DFT results

At the r2SCAN on HSE06 geometries level, the Nᵢ–Sc_Ga complex in wurtzite gallium(III) nitride (No. 186) (charge 0, spin 1/2, about C1 symmetry, nucleus: Ga with 4 N at 1.93 to 1.96 Å, 4.48 Å from the atom with the most spin) shows a quadrupole coupling eQVzz/h of ⁶⁹Ga of 5.28 MHz and a net spin on the atom (in its Voronoi cell) of 0.003 electrons. According to r2SCAN on HSE06 geometries, the S_O–N_O complex in monoclinic gallium(III) oxide (charge 0, spin 1/2, on the O site with 3 Ga at a mean 1.91 Å and the O site with 3 Ga at a mean 1.87 Å, about C1 symmetry, nucleus: Ga with 1 N at 1.94 Å and 5 O at 1.95 to 2.14 Å, 1.94 Å from the atom with the most spin) (remark: this charge is never the stable one) has a quadrupole coupling eQVzz/h of ⁶⁹Ga of -27.4 MHz and a net spin on the atom (in its Voronoi cell) of -0.005 electrons. According to PBEsol on HSE06 geometries, Ga on Si's site next to S on O's site in alpha-quartz SiO2 (P3221) (charge 0, spin 1/2, about C1 symmetry, nucleus: Ga with 3 O at 1.76 to 1.79 Å and 1 S at 2.34 Å, part of the defect, 2.34 Å from the atom with the most spin) has a quadrupole coupling eQVzz/h of ⁶⁹Ga of 51.1 MHz and a net spin on the atom (in its Voronoi cell) of -0.005 electrons.